Calculated properties

PBEsol on rescaled r2SCAN geometries run on triniobium aluminide (Pm-3n), free-standing 0.2 nm thick (100) film, 1 atomic layer, Al/Nb termination on both faces (remark: functionals differ widely on its moments) finished: maximum magnetic moment per atomic site = 0.25 Bohr magnetons, min. on-site moment μ_min (negative if antiparallel to μ_max) = 0.00 Bohr magnetons, summed site magnetic moments Σm_i per 3-atom cell = 0.49 Bohr magnetons
DFT-r2SCAN run on AlOs (Pm-3m), free-standing 0.96 nm diameter [111] nanowire, wire stoichiometry Al14Os14, 28 atoms in the 1D unit cell (remark: magnetic here, unlike the bulk, perhaps spuriously; functionals differ widely on its moments) finished: maximum magnetic moment per atomic site = 0.64 Bohr magnetons, min. on-site moment μ_min (negative if antiparallel to μ_max) = -0.01 Bohr magnetons, summed site magnetic moments Σm_i per 28-atom cell = 3.17 Bohr magnetons
DFT-PBEsol run on cobalt metal (Fm-3m), free-standing 4 nm thick (111) film, 20-layer slab (remark: a lower magnetic state may have been missed) finished: maximum magnetic moment per atomic site = 1.70 Bohr magnetons, min. on-site moment μ_min (negative if antiparallel to μ_max) = 1.60 Bohr magnetons, summed site magnetic moments Σm_i per 20-atom cell = 32.26 Bohr magnetons
DFT-r2SCAN run on Mo (Im-3m), cleavage through a sheet of Ca on Mo sites in the (100) plane, 2.52 Ca per nm² or 1 per 4 primitive cells of the plane, neutral cell, cut between atomic planes 1.58 Å apart (remark: r2SCAN probably overstates the clean faces' magnetism) finished: largest local moment μ_max for a cleavage gap opened by 2.2 Å without relaxation = 1.01 Bohr magnetons, maximum local magnetic moment at large rigid separation = 1.27 Bohr magnetons
PBEsol on rescaled r2SCAN geometries run on MoP (P-6m2), free-standing 1.18 nm diameter [0001] nanowire, 24 atoms per repeat, as Mo12P12 (remark: functionals differ widely on its moments) finished: maximum magnetic moment per atomic site = 0.00 Bohr magnetons
DFT-r2SCAN run on ScAl2 (Fd-3m), free-standing 0.95 nm diameter [110] nanowire, wire stoichiometry Al14Sc7, 21 atoms in the 1D unit cell (remark: magnetic here, unlike the bulk, perhaps spuriously; another spin state competes) finished: maximum magnetic moment per atomic site = 0.50 Bohr magnetons, min. on-site moment μ_min (negative if antiparallel to μ_max) = -0.01 Bohr magnetons, summed site magnetic moments Σm_i per 21-atom cell = 3.04 Bohr magnetons
DFT-r2SCAN run on Ru (P63/mmc), cleavage through a sheet of Cd on Ru sites in the (0001) plane, 3.95 Cd per nm² or 1 per 4 primitive cells of the plane, neutral cell, cut between atomic planes 2.13 Å apart (remark: r2SCAN probably overstates the clean faces' magnetism) finished: largest local moment μ_max for a cleavage gap opened by 0.45 Å without relaxation = 0.49 Bohr magnetons, largest local moment μ_max for a cleavage gap opened by 0.54 Å without relaxation = 0.51 Bohr magnetons, largest local moment μ_max for a cleavage gap opened by 0.65 Å without relaxation = 0.52 Bohr magnetons, largest local moment μ_max for a cleavage gap opened by 0.9 Å without relaxation = 0.54 Bohr magnetons, largest local moment μ_max for a cleavage gap opened by 1.4 Å without relaxation = 0.58 Bohr magnetons, largest local moment μ_max for a cleavage gap opened by 2.2 Å without relaxation = 0.61 Bohr magnetons
PBEsol on rescaled r2SCAN geometries run on WC (P-6m2), free-standing 1.86 nm diameter [2-1-10] nanowire, 76 atoms per repeat, as W38C38 finished: maximum magnetic moment per atomic site = 0.31 Bohr magnetons, min. on-site moment μ_min (negative if antiparallel to μ_max) = -0.16 Bohr magnetons, summed site magnetic moments Σm_i per 76-atom cell = 0.11 Bohr magnetons
PBEsol on rescaled r2SCAN geometries run on tantalum(III) nitride (Fm-3m), free-standing 0.65 nm diameter [111] nanowire, wire stoichiometry Ta12N12, 24 atoms in the 1D unit cell (remark: partly reconstructed from the ideal cut; functionals differ widely on its moments) finished: maximum magnetic moment per atomic site = 0.00 Bohr magnetons
DFT-r2SCAN run on Ru2Si (Pnma), free-standing 0.58 nm diameter [001] nanowire, 15 atoms per repeat, as Ru10Si5 (remark: partly reconstructed from the ideal cut; magnetic here, unlike the bulk, perhaps spuriously; functionals differ widely on its moments) finished: maximum magnetic moment per atomic site = 0.66 Bohr magnetons, min. on-site moment μ_min (negative if antiparallel to μ_max) = -0.56 Bohr magnetons, summed site magnetic moments Σm_i per 15-atom cell = 1.80 Bohr magnetons
r2SCAN on rescaled PBEsol geometries run on Ni (Fm-3m), free-standing 1.2 nm thick (111) film, 6 atomic layers finished: maximum magnetic moment per atomic site = 0.78 Bohr magnetons, min. on-site moment μ_min (negative if antiparallel to μ_max) = 0.71 Bohr magnetons, summed site magnetic moments Σm_i per 6-atom cell = 4.54 Bohr magnetons
DFT-r2SCAN run on CoSi (P213), free-standing 0.66 nm thick (100) film, 12 atomic layers, both faces Co/Si-terminated and cut 0.87 Å above the next Co/Si layer, with 5.2 Cl atoms/nm² adsorbed in an ordered layer on the top face (remark: a lower magnetic state may have been missed; magnetic here, unlike the bulk, perhaps spuriously; functionals differ widely on its moments) finished: maximum magnetic moment per atomic site = 1.19 Bohr magnetons, min. on-site moment μ_min (negative if antiparallel to μ_max) = -0.84 Bohr magnetons, summed site magnetic moments Σm_i per 13-atom cell = 1.43 Bohr magnetons
DFT-r2SCAN run on germanium (Fd-3m), cleavage on the (111) plane, bulk interplanar distance at the cut d = 2.46 Å finished: largest local moment μ_max for a cleavage gap opened by 1.9 Å without relaxation = 0.23 Bohr magnetons, largest local moment μ_max for a cleavage gap opened by 2.6 Å without relaxation = 0.27 Bohr magnetons, largest local moment μ_max for a cleavage gap opened by 3.6 Å without relaxation = 0.28 Bohr magnetons, maximum local magnetic moment at large rigid separation = 0.28 Bohr magnetons
DFT-r2SCAN run on Al3Hf (I4/mmm), free-standing 0.62 nm diameter [100] nanowire, D022 structure, 7 atoms per repeat, as Al5Hf2 (remark: magnetic here, unlike the bulk, perhaps spuriously; another spin state competes) finished: maximum magnetic moment per atomic site = 0.08 Bohr magnetons, min. on-site moment μ_min (negative if antiparallel to μ_max) = -0.01 Bohr magnetons, summed site magnetic moments Σm_i per 7-atom cell = 0.19 Bohr magnetons
RPBE on rescaled r2SCAN geometries run on titanium monoaluminide (P4/mmm), free-standing 1.85 nm thick (111) film, 8 atomic layers thick, indices refer to the four-atom unit cell (remark: a lower magnetic state may have been missed; functionals differ widely on its moments) finished: maximum magnetic moment per atomic site = 0.92 Bohr magnetons, min. on-site moment μ_min (negative if antiparallel to μ_max) = -0.08 Bohr magnetons, summed site magnetic moments Σm_i per 16-atom cell = 2.06 Bohr magnetons
DFT-r2SCAN run on AlN (P63mc), cleavage through a sheet of Mn on Al sites in the (10-10) plane, wurtzite structure, 1.62 Mn per nm² or 1 per 4 primitive cells of the plane, neutral cell, cut between atomic planes 1.79 Å apart, with Al and N outermost on both sides finished: maximum local magnetic moment at large rigid separation = 3.67 Bohr magnetons
DFT-r2SCAN run on ditantalum silicide (I4/mcm), free-standing 0.84 nm diameter [110] nanowire, wire stoichiometry Ta20Si10, 30 atoms in the 1D unit cell (remark: partly reconstructed from the ideal cut; magnetic here, unlike the bulk, perhaps spuriously; another spin state competes) finished: maximum magnetic moment per atomic site = 0.19 Bohr magnetons, min. on-site moment μ_min (negative if antiparallel to μ_max) = -0.03 Bohr magnetons, summed site magnetic moments Σm_i per 30-atom cell = 0.87 Bohr magnetons